Simulation summary

Q: What does PBE0-D3(BJ)/SMD//B3LYP-D4 give for the aqueous cleavage of the Si-O bond of Si(OH)2F-OSiH3 (a cluster model of SiO2) by NH3 (3 further explicit waters, etchant at 1 mol/L, an alternative to the lowest path found, associative path) (remark: this method missed its lab check)?
A: The Gibbs energy of activation at 25 °C taken as the largest increase from the reactants or any preceding minimum is 98.9 kJ/mol.

Task: estimate the LAK on r2SCAN geometries result for an In atom (bonded to 6 O; 2.73 Å from the defect) at interstitial H (charge -1; as H on metal; nearest metals Ga at 1.7 Å, In at 2.0 Å, In at 2.7 Å, Ga at 3.1 Å and Ga at 3.1 Å) in amorphous InGaZnO4 cooled from the melt at 270 K/ps (remark: such values missed their lab check, which had only other elements; a learned potential made the glass; usually not the lowest form at this charge).
Answer: C_Q(¹¹⁵In) 151 MHz

Q: What does r2SCAN molecular dynamics give for one impact of a neutral 5 eV H atom on amorphous SiO2 with 1.4 free OH groups per nm² (incident along the normal, on a line that passes 0.34 Å from O 0.6 Å below the top and 1.46 Å from Si 1.2 Å below the top, slab at 0 K) (remark: one trajectory, not a mean; a learned potential made the glass)?
A: The kinetic energy of the remaining atoms at the end of the simulation (80 fs) is 0.50 eV, the final potential energy gain after 80 fs is 0.48 eV and the total energy absorbed by the damping that represents the bulk at the final time of 80 fs is 0.02 eV.

Task: estimate the r2SCAN+rVV10 result for HfCl4 on an otherwise clean Cu(110) surface (non-dissociative adsorption, θ = 0.93 nm⁻²).
Answer: adsorption-induced deformation energy of the surface 0.11 eV, adsorbate preparation energy 2.95 eV, interaction energy of the deformed adsorbate and surface -5.63 eV, adsorption energy contribution from nonlocal vdW correlation -0.73 eV, change in zero-point vibrational energy on adsorption 0.02 eV and top harmonic vibrational wavenumber of the adsorbate 296 1/cm

Task: estimate the ωB97M-V/SMD//B3LYP-D4 result for the third transition state in the aqueous cleavage of the Si-Ge bond of SiH(GeH3)(SiH3)-GeH3 (a cluster model of SiGe) by water (3 further explicit waters, in pure water, associative path; at this point: 2 H transfers).
Answer: intrinsic atomic orbital (IAO) charge on the Si center 0.72 e and partial charge on the leaving germanium from intrinsic atomic orbital analysis -0.11 e

Task: estimate the transition-state theory on RPBE with r2SCAN+rVV10's prefactor result for a single Ru adatom on W(100) (remark: the same calculation in r2SCAN+rVV10 missed its lab check on barriers; the prefactor is assumed, and may be tenfold off).
Answer: exchange frequency per pathway with a surface atom at 25 °C 1.6e-17 s⁻¹, exchange frequency per pathway with a surface atom at 100 °C 1.2e-11 s⁻¹, exchange frequency per pathway with a surface atom at 250 °C 5.7e-05 s⁻¹ and exchange frequency per pathway with a surface atom at 400 °C 0.29 s⁻¹

Task: estimate the LDA on r2SCAN+rVV10 geometries result for a w-AlN(0001) capacitor (Mo(110) electrodes, shorted, V = 0) (8 cation layers thick, bcc Mo strained to match the film, abrupt interfaces, single domain) (remark: the same calculation in HSE06 missed its lab check).
Answer: n-type Schottky barrier with polarisation pointing away from the interface 1.95 eV, E_C − E_F at the interface that the polarisation points towards 2.53 eV, Schottky barrier for holes Φ_Bp (P away from the contact) 2.39 eV and hole Schottky barrier height with polarization pointing toward the interface 1.81 eV

Task: estimate the r²SCAN result for GaN (gallium(III) nitride) (P6_3mc) (WZ, uniaxial strain ⊥ (0001), laterally clamped).
Answer: in-plane normal stress in the [2-1-10] direction at the highest stress (tensile positive, compressive negative) 5.24 GPa, normal stress σ acting in the plane at 90° to [2-1-10], at the highest point of the stress-strain curve (σ > 0 in tension) 5.24 GPa, shortest interatomic distance d(Ga–N) at the highest stress for pairs that were neighbours before straining 1.97 Å and max. Ga-N interatomic distance at max. stress (zero-strain neighbor list) 2.22 Å

Task: estimate the transition-state theory on HSE06-D3(BJ)//r2SCAN+rVV10 result for dichlorobis(cyclopentadienyl)hafnium adsorbed on AlN(0001) with a mixed 3:1 NH2:NH3 termination, one group on every top Al atom (1.00 nm² of surface per supercell) (remark: not checked against measurements; the polar slab has an unscreened field).
Answer: Arrhenius activation energy of molecular desorption at 250 °C 0.71 eV, decadic logarithm of the molecular desorption rate constant in s⁻¹ at 150 °C 9.0, decadic logarithm of the molecular desorption rate constant in s⁻¹ at 250 °C 10.7, decadic logarithm of the molecular desorption rate constant in s⁻¹ at 350 °C 11.8 and decadic logarithm of the molecular desorption rate constant in s⁻¹ at 450 °C 12.5

Q: What does CCSD(T)//ωB97X-D3(BJ) give for the gas-phase dissociative ionization e⁻ + FeH(CO) → FeH⁺ + CO + 2 e⁻ (remark: not checked against measurements; a large triples correction)?
A: The thermochemical onset at 0 K is 8.93 eV.

Task: estimate the r²SCAN result for an O atom (bonded to 3 In and 1 Ga; 3.70 Å from the defect) at interstitial H (charge -1; as H on metal; nearest metals In at 1.9 Å, In at 1.9 Å, In at 2.5 Å, In at 2.8 Å and Zn at 3.3 Å) in amorphous In-Ga-Zn oxide (In:Ga:Zn = 5:1:3) (remark: such values missed their lab check; a learned potential made the glass; usually not the lowest form at this charge).
Answer: ¹⁷O quadrupole coupling C_Q (eQV_zz/h) 2.76 MHz and quadrupolar asymmetry parameter η_Q 0.32

Task: estimate the rev-vdW-DF2 result for adsorbed MoF6 on the NH-terminated TiN(111) surface, with NH groups occupying all of the next N positions (non-dissociative adsorption, θ = 1.08 nm⁻²) (remark: not checked against measurements; an idealized termination).
Answer: adsorption energy (negative if bound) -1.65 eV

Q: What does GGA-PBEsol give for Ca in an interstitial position in diamond-cubic germanium (ground-state configuration along the migration path) (remark: the same calculation in r2SCAN missed its lab check)?
A: The triply degenerate eigenvalue of the elastic dipole tensor (q = +2, E_F = E_v, > 0 for dilatation of the crystal) is 12.4 eV.

Q: What does r2SCAN+rVV10 give for the reaction N-W(NtBu)2(NMe2)* + NH3 → N-W(NtBu)2(NH2)* + HNMe2 (co-reactant's ligand exchange; following N-H* + W(NtBu)2(NMe2)2 → N-W(NtBu)2(NMe2)* + HNMe2; the grafted W is bonded to one NH of the surface) on (0001) surface of β-Si3N4 covered by 6.0 NH2 and 6.0 NH per nm² (slab model with a 1.50 nm² lateral cell)?
A: The W-N bond length of the newly formed bond in the product is 1.95 Å and the H-N bond length of the newly formed bond in the product is 1.03 Å.

Task: estimate the ωB97M-V/SMD//B3LYP-D4 result for the Si-O hydrolysis step in acidic wet etching of SiO2 (modeled by the Si(OSiH3)2(OCH3)-OSiH3 cluster) with aqueous H3O⁺ (3 additional explicit water molecules, 1 M etchant, associative mechanism) (remark: this method missed its lab check; probably too high, as the hydronium must stay beside the bond).
Answer: gas-phase ΔE_el part of the activation Gibbs energy at 25 °C -20.3 kJ/mol, implicit solvation term in ΔG‡ (25 °C) 41.0 kJ/mol, contribution of the zero-point energy change to the free energy of activation at 25 °C 5.3 kJ/mol, thermal enthalpy part of the Gibbs energy barrier at 25 °C -5.1 kJ/mol and activation entropy term −TΔS‡ at 25 °C 67.8 kJ/mol

Task: estimate the HSE result for a pair made of a substitutional Ge impurity and C in an interstitial position in diamond cubic elemental silicon (charge +1, spin 1/2, about Cs symmetry, nucleus: C with 3 Si at 1.77 to 1.85 Å, part of the defect and with the most spin) (remark: sensitive to the k-mesh; rough, as it's sensitive to the k-mesh).
Answer: smallest-magnitude principal value of the ¹³C hyperfine tensor 8.62 MHz, principal ¹³C hyperfine coupling constant of intermediate magnitude 8.68 MHz, principal ¹³C hyperfine coupling constant of largest magnitude 160 MHz and core spin-polarisation contribution to the ¹³C Fermi contact term -59.8 MHz